amorphous Ga-Zn mixed oxide with a molar Ga-to-Zn ratio of 1:1, Zn atom (neighbours O at 1.84, 1.90 and 1.97 Å; nearest metal Ga at 3.05 Å), defect-free quenched configuration #3; LAK ΔSCF on r2SCAN geometries (remark: not checked against measurements; a learned potential made the glass); zinc 2p core-level binding energy minus its mean value in the film without defects 0.63 eV
a-SiO₂ on a-InGaZnO₄ (model 2), Zn atom (bonded to 4 O at 1.97 to 2.18 Å; 4.5 Å from the defect's centre; 0.9 Å into the amorphous InGaZnO4 from the interface) at an O vacancy with 2 N in place of 2 O beside it (charge +6; 4.0 Å into the amorphous InGaZnO4 from the interface) in a stack; PBEsol ΔSCF on HSE06 geometries (remark: atoms' shifts narrowly missed their lab check; one small model of the interface; includes a wider rearrangement of the stack; an unsure alignment; atoms move off their sites; the defect has rebonded away from its first site; a final state kept from drawing electrons into an empty level); Zn 2p core-level shift with respect to the mean binding energy in the interior of a-InGaZnO₄ without the defect 1.83 eV; initial-state contribution to the Zn 2p core-level shift relative to the mean line position inside defect-free amorphous InGaZnO₄ 1.58 eV; Zn 2p binding energy shift arising from final-state effects, relative to the average line inside the amorphous InGaZnO₄ in the absence of the defect 0.25 eV
amorphous InGaZnO_x (In/Ga/Zn molar ratio 1/1/2), Zn atom (neighbours O at 1.89, 1.96, 2.00 and 2.11 Å; nearest metal Zn at 3.19 Å; 2.59 Å from the defect) at interstitial H (charge +1; as a hydroxyl; nearest metals Zn at 2.4 Å, Zn at 2.6 Å, Ga at 2.6 Å, In at 2.8 Å and Ga at 2.8 Å); LAK ΔSCF on r2SCAN geometries (remark: not checked against measurements; a learned potential made the glass; without the cell's charged background, about 0.2 eV higher per unit of positive charge); zinc 2p core-level binding energy minus its mean value in the film without defects 0.06 eV
amorphous In-Zn mixed oxide with a molar In-to-Zn ratio of 1:3, Zn atom (with a share of the trapped electrons; neighbours O at 1.93 and 2.05 Å; nearest metal Zn at 2.58 Å; 1.93 Å from the defect) at an O vacancy holding one H (charge -1; as H on metal; the missing O was bonded to 2 In and 2 Zn; nearest metals Zn at 1.9 Å, In at 1.9 Å, Zn at 2.1 Å, In at 2.4 Å and Zn at 2.7 Å); r2SCAN ΔSCF (remark: not checked against measurements; a learned potential made the glass; it may ionize in a larger cell; metals trap two of the electrons, and in HSE06 such forms are almost never as stable as charge +1; without the cell's charged background, about 0.2 eV higher per unit of positive charge); zinc 2p core-level binding energy minus its mean value in the film without defects 0.23 eV
amorphous Ga-Zn oxide (Ga:Zn = 1:5), Zn atom (with a share of the trapped electrons; neighbours O at 1.96, 2.05 and 2.19 Å; nearest metal Zn at 2.64 Å; 1.65 Å from the defect) at an O vacancy (charge 0; the missing O was bonded to 4 Zn; nearest metals Zn at 1.6 Å, Zn at 1.7 Å, Zn at 1.7 Å, Zn at 2.0 Å and Zn at 3.1 Å); HSE06 ΔSCF on r2SCAN geometries (remark: not checked against measurements; a learned potential made the glass); zinc 2p core-level binding energy minus its mean value in the film without defects 0.78 eV
amorphous HfO2 on amorphous InGaZn4O7, Zn atom (bonded to 4 O at 1.95 to 2.12 Å; 2.0 Å from the defect's centre; 1.5 Å into the amorphous InGaZn4O7 from the interface) at an O vacancy (charge 0; 0.6 Å into the amorphous InGaZn4O7 from the interface) in a stack; HSE06 ΔSCF (remark: atoms' shifts narrowly missed their lab check; one small model of the interface); Zn 2p core-level shift with respect to the mean binding energy in the interior of a-InGaZn₄O₇ without the defect -0.54 eV
amorphous InGaZnO_x (In/Ga/Zn molar ratio 1/3/6), Zn atom (neighbours O at 1.95, 1.97, 2.00 and 2.01 Å; nearest metal Zn at 2.75 Å), defect-free quenched configuration #6; LAK ΔSCF on r2SCAN geometries (remark: not checked against measurements; a learned potential made the glass); zinc 2p core-level binding energy minus its mean value in the film without defects 0.07 eV
amorphous InGaZnO_x (In/Ga/Zn molar ratio 1/4/1), Zn atom (with a share of the trapped electrons; neighbours O at 1.96, 1.99 and 2.04 Å; nearest metal Ga at 2.39 Å; 4.61 Å from the defect) at an O vacancy holding one H (charge -1; as H on metal; the missing O was bonded to 1 In, 1 Ga and 2 Zn; nearest metals Zn at 1.9 Å, Zn at 2.0 Å, Ga at 2.2 Å, In at 2.2 Å and Ga at 3.4 Å); HSE06 ΔSCF on r2SCAN geometries (remark: not checked against measurements; a learned potential made the glass; metals trap two of the electrons, and in HSE06 such forms are almost never as stable as charge +1; includes a lasting rearrangement of the glass; without the cell's charged background, about 0.2 eV higher per unit of positive charge); zinc 2p core-level binding energy minus its mean value in the film without defects -0.11 eV
amorphous In-Zn mixed oxide with a molar In-to-Zn ratio of 1:5, Zn atom (with a share of the trapped electrons; neighbours O at 1.93, 2.00 and 2.05 Å; nearest metal Zn at 2.59 Å; 1.72 Å from the defect) at an O vacancy (charge 0; the missing O was bonded to 1 In and 3 Zn; nearest metals Zn at 1.7 Å, Zn at 1.7 Å, Zn at 1.7 Å, In at 2.5 Å and In at 3.4 Å); HSE06 ΔSCF on r2SCAN geometries (remark: not checked against measurements; a learned potential made the glass); zinc 2p core-level binding energy minus its mean value in the film without defects -0.02 eV
amorphous InGaZnO₄ with a low mass density of 5.24 g cm⁻³, Zn atom (with a share of the trapped electrons; neighbours O at 1.94, 1.97 and 2.12 Å; nearest metal Ga at 2.47 Å; 1.73 Å from the defect) at an O vacancy holding one H (charge -1; as H on metal; the missing O was bonded to 1 In, 1 Ga and 1 Zn; nearest metals Ga at 1.5 Å, Zn at 1.7 Å, In at 2.3 Å, Zn at 3.0 Å and Zn at 3.3 Å); HSE06 ΔSCF on r2SCAN geometries (remark: not checked against measurements; a learned potential made the glass; it may ionize in a larger cell; metals trap two of the electrons, and in HSE06 such forms are almost never as stable as charge +1; without the cell's charged background, about 0.2 eV higher per unit of positive charge); zinc 2p core-level binding energy minus its mean value in the film without defects -0.63 eV
amorphous InGaZnO_x (In/Ga/Zn molar ratio 1/1/4), Zn atom (neighbours O at 1.85, 1.86 and 2.01 Å; nearest metal Zn at 2.86 Å; 2.15 Å from the defect) at an O vacancy (charge +2; the missing O was bonded to 1 In and 3 Zn; nearest metals Zn at 1.8 Å, Zn at 2.0 Å, Zn at 2.2 Å, In at 2.4 Å and Ga at 3.5 Å); r2SCAN ΔSCF (remark: not checked against measurements; a learned potential made the glass; without the cell's charged background, about 0.2 eV higher per unit of positive charge); zinc 2p core-level binding energy minus its mean value in the film without defects 0.65 eV
amorphous InGaZnO_x (In/Ga/Zn molar ratio 5/1/3), Zn atom (neighbours O at 1.87, 1.87 and 1.98 Å; nearest metal In at 3.12 Å; 2.34 Å from the defect) at an O vacancy (charge +2; the missing O was bonded to 1 In and 3 Zn; nearest metals Zn at 2.2 Å, In at 2.2 Å, Zn at 2.3 Å, Zn at 2.3 Å and In at 2.8 Å); LAK ΔSCF on r2SCAN geometries (remark: not checked against measurements; a learned potential made the glass; without the cell's charged background, about 0.2 eV higher per unit of positive charge); zinc 2p core-level binding energy minus its mean value in the film without defects 0.67 eV
amorphous In-Zn oxide (In:Zn = 1:2), Zn atom (neighbours O at 1.94, 1.96 and 2.01 Å; H at 1.66 Å; nearest metal Zn at 2.58 Å; 1.66 Å from the defect) at interstitial H (charge -1; as H on metal; nearest metals Zn at 1.7 Å, Zn at 1.7 Å, Zn at 2.6 Å, Zn at 2.7 Å and Zn at 2.9 Å); HSE06 ΔSCF on r2SCAN geometries (remark: not checked against measurements; a learned potential made the glass; usually not the lowest form at this charge; includes a lasting rearrangement of the glass; without the cell's charged background, about 0.2 eV higher per unit of positive charge); zinc 2p core-level binding energy minus its mean value in the film without defects 0.14 eV
amorphous In-Ga-Zn oxide (In:Ga:Zn = 10:1:1), metal atom (of those within 4 Å) whose 1s level changes most at an O vacancy (charge +2); r2SCAN ΔSCF (remark: not checked against measurements; a learned potential made the glass; without the cell's charged background, about 0.2 eV higher per unit of positive charge; some sites aren't minima in HSE06; some sites include a lasting rearrangement of the glass); ΔEB(Zn 2p) relative to the Zn average in the defect-free film (minimum of 5 Zn sites) 0.04 eV; Zn 2p binding energy minus its mean over Zn atoms in the defect-free film, highest of 5 sites where the atom in question is Zn 0.63 eV
a-Al₂O₃ on a-InGaZnO₄, Zn atom (bonded to 3 O at 1.99 to 2.10 Å and 1 Ga at 2.46 Å; 1.8 Å from the defect's centre; 3.9 Å into the amorphous InGaZnO4 from the interface) at an O vacancy (charge 0; 3.9 Å into the amorphous InGaZnO4 from the interface) in a stack; PBEsol ΔSCF on HSE06 geometries (remark: atoms' shifts narrowly missed their lab check; one small model of the interface; includes a wider rearrangement of the stack); Zn 2p core-level shift with respect to the mean binding energy in the interior of a-InGaZnO₄ without the defect -0.15 eV; initial-state contribution to the Zn 2p core-level shift relative to the mean line position inside defect-free amorphous InGaZnO₄ 0.54 eV; Zn 2p binding energy shift arising from final-state effects, relative to the average line inside the amorphous InGaZnO₄ in the absence of the defect -0.69 eV
amorphous In-Zn oxide (In:Zn = 1:1), Zn atom (neighbours O at 2.01, 2.03 and 2.07 Å; H at 1.73 Å; nearest metal Zn at 3.06 Å; 1.73 Å from the defect) at an O vacancy holding one H (charge -1; as H on metal; the missing O was bonded to 1 In and 2 Zn; nearest metals Zn at 1.7 Å, In at 1.9 Å, Zn at 2.0 Å, Zn at 3.1 Å and Zn at 3.4 Å); r2SCAN ΔSCF (remark: not checked against measurements; a learned potential made the glass; it may ionize in a larger cell; metals trap two of the electrons, and in HSE06 such forms are almost never as stable as charge +1; without the cell's charged background, about 0.2 eV higher per unit of positive charge); zinc 2p core-level binding energy minus its mean value in the film without defects 0.24 eV